YPd3S4 (Pm-3n, no. 223), r2SCAN lattice parameters and atomic positions by r²SCAN + Boltzmann transport with a constant mean free path (remark: this method missed its lab check; the mean Hall coefficient's sign depends on the scattering that is assumed; the bands' parts of the mean Hall coefficient nearly cancel, so unequal scattering could change even its sign) -> ordinary weak-field Hall coefficient at 295 K (negative if electron-like) 2.10 ×10⁻¹⁰ m³/C
TaRh2 (Pnma, no. 62), r2SCAN-relaxed structure, b < a < c by PBEsol + Boltzmann transport with a constant mean free path (remark: the same calculation in r2SCAN missed its lab check) -> ordinary weak-field Hall coefficient at 295 K (negative if electron-like) (field along a) 3.56 ×10⁻¹⁰ m³/C, ordinary weak-field Hall coefficient at 295 K (negative if electron-like) (field along b) 7.26 ×10⁻¹⁰ m³/C, ordinary weak-field Hall coefficient at 295 K (negative if electron-like) (field along c) 10.1 ×10⁻¹⁰ m³/C, ordinary weak-field Hall coefficient at 295 K (negative if electron-like) (averaged over directions) 6.97 ×10⁻¹⁰ m³/C
Bi4I (C2/m, no. 12), r2SCAN-relaxed structure, b < c < a by r²SCAN + Boltzmann transport with a constant mean free path (remark: this method missed its lab check; without dispersion, so weakly bound layers or chains may lie too far apart; the mean Hall coefficient's sign depends on the scattering that is assumed; so anisotropic that a polycrystal's value can lie far from the mean) -> ordinary weak-field Hall coefficient at 295 K (negative if electron-like) (averaged over directions) 19.7 ×10⁻¹⁰ m³/C
CaRh2Si2 (I4/mmm, no. 139), r2SCAN lattice parameters and atomic positions by r²SCAN + Boltzmann transport with a constant relaxation time (remark: this method missed its lab check on Hall coefficients for a constant mean free path; the mean Hall coefficient's sign depends on the scattering that is assumed) -> ordinary weak-field Hall coefficient at 295 K (negative if electron-like) (field along a) 3.43 ×10⁻¹⁰ m³/C, ordinary weak-field Hall coefficient at 295 K (negative if electron-like) (field along c) -0.207 ×10⁻¹⁰ m³/C, ordinary weak-field Hall coefficient at 295 K (negative if electron-like) (averaged over directions) 2.22 ×10⁻¹⁰ m³/C